{"compound": "MoThC2", "space_group": "Pnma", "system": "(103) facet", "method": "r2SCAN", "surface energy [J m-2]": 1.87}
{"compound": "Au2BrCl3", "space_group": "P-1", "system": "(-111) surface", "method": "r2SCAN+rVV10", "surface energy [J m-2]": 0.21}
{"compound": "Al2Mn3Ge", "space_group": "Cmmm", "system": "(151) facet", "method": "r2SCAN", "surface energy [J m-2]": 1.40}
{"compound": "Ti4CuSe8", "space_group": "P-3m1", "system": "(01-11) facet", "method": "PBEsol", "surface energy [J m-2]": 0.39}
{"compound": "tetragonal PdO", "system": "(100) facet", "method": "r2SCAN", "surface energy [J m-2]": 1.30}
{"compound": "KTl2ScF6", "space_group": "Fm-3m", "system": "(110) surface", "method": "r2SCAN", "remark": "perhaps lowered by a distortion", "surface energy [J m-2]": 0.24}
{"compound": "SrCa(CO3)2", "space_group": "Pmc21", "system": "(102) surface", "method": "r2SCAN+rVV10", "remark": "may be polar", "surface energy [J m-2]": 0.83}
{"compound": "AlNi3LiO5", "space_group": "C2/m", "system": "(10-1) facet", "method": "r2SCAN", "surface energy [J m-2]": 1.17}
{"compound": "NbRuSr2O6", "space_group": "I4/m", "system": "(211) facet", "method": "r2SCAN", "surface energy [J m-2]": 1.46}
{"compound": "Cd3Te2Se", "space_group": "P3m1", "system": "(11-20) facet", "method": "r2SCAN+rVV10", "surface energy [J m-2]": 0.37}
{"compound": "GeI3", "space_group": "Pnma", "system": "(110) facet", "method": "r2SCAN+rVV10", "surface energy [J m-2]": 0.12}
{"compound": "AuBe5-type ZrNi5", "space_group": "F-43m", "system": "(100) surface", "method": "r2SCAN", "surface energy [J m-2]": 2.37}
{"compound": "SnZrCu2", "space_group": "Fm-3m", "system": "(111) facet", "method": "r2SCAN", "surface energy [J m-2]": 0.89}
{"compound": "covellite CuS", "space_group": "P63/mmc", "system": "(10-10) surface", "method": "r2SCAN", "surface energy [J m-2]": 0.48}
{"compound": "BI3", "space_group": "P63/m", "system": "(21-30) surface", "method": "r2SCAN+rVV10", "surface energy [J m-2]": 0.14}
{"compound": "BiCu3Ni4O12", "space_group": "Im-3", "system": "(110) surface", "method": "r2SCAN", "surface energy [J m-2]": 1.18}
{"compound": "MnPd3Zn12", "space_group": "P4/mmm", "system": "(114) surface", "method": "PBEsol", "surface energy [J m-2]": 1.16}
{"compound": "Fe6Ga", "space_group": "R-3m", "system": "(01-15) surface", "method": "r2SCAN", "surface energy [J m-2]": 2.23}
{"compound": "Zr3S", "space_group": "P42/n", "system": "(101) facet", "method": "r2SCAN", "surface energy [J m-2]": 1.63}
{"compound": "ZnCu2Cl4", "space_group": "I-42m", "system": "(101) facet", "method": "r2SCAN", "surface energy [J m-2]": 0.13}
{"compound": "Mn5B3", "space_group": "I4/mcm", "system": "(112) facet", "method": "r2SCAN", "surface energy [J m-2]": 2.76}
{"compound": "NiTh4Ge8", "space_group": "Pmm2", "system": "(111) facet, NM calculation", "method": "r2SCAN", "surface energy [J m-2]": 1.12}
{"compound": "TmCrF6", "space_group": "Fm-3m", "system": "(100) surface", "method": "r2SCAN+U", "surface energy [J m-2]": 0.75}
{"compound": "SnHgTl2S4", "space_group": "I-42m", "system": "(310) facet", "method": "r2SCAN", "remark": "perhaps lowered by a distortion", "surface energy [J m-2]": 0.22}